Calculated properties

With PBE+D3(BJ), we obtain for a neutral V_W center (site 1 of 3) in ordered W0.75Mo0.25Se2 [Pmm2, orthorhombic] (supercell of 24 atoms) a mean outward shift of the defect site's first shell of neighbours of -0.036 Å and a largest shift of a host atom of 0.053 Å.
Calculations on a neutral S vacancy (site 3 of 3) in Pb6S5Se [P-3m1] (36-atom cell) with HSE06@PBE yield a calculated widest gap near the Fermi level of 0.386 eV and a calculated gap between filled and empty levels of 0.386 eV.
Calculations on the (100) surface of ZrTiGe2Si2 [C2] (4.4 Å film) with PBEsol yield a mean distance to the nearest neighbour of 2.531 Å, a distance between the film's outermost nuclei of 2.853 Å and a shortest distance between two atoms of 2.496 Å.
With PBEsol, we obtain for a Pd_Ni center in AlCuRuNi [F-43m, cubic] (sublattice concentration 1/8) (remark: doubtful: it includes the strain energy of another functional's geometry) a substitution energy of 0.10 eV.
Calculations on VHfO4 [Pmn2_1, orthorhombic] with HSE06 yield a calculated widest gap near the Fermi level of 2.836 eV, a calculated gap between filled and empty levels of 2.836 eV and a largest spin moment on one atom of 1.031 μB.
Calculations on PdTh [Pnma, orthorhombic] with PET-MAD-S 1.6 (machine-learned potential) yield an energy of formation of -0.85 eV per atom.
With SevenNet-0 (machine-learned potential), we obtain for ordered Zr0.5Hf0.5Ge0.5Si0.5O4 [Pmmm, orthorhombic] an energy of formation of -2.61 eV per atom.
Calculations on ordered W0.2Mo0.8 [I4/m, tetragonal] with LDA yield a lattice constant a of 6.969 Å, a lattice constant c of 3.112 Å, a density of 12.47 g/cm³, a mean distance to the nearest neighbour of 2.696 Å and a shortest distance between two atoms of 2.695 Å.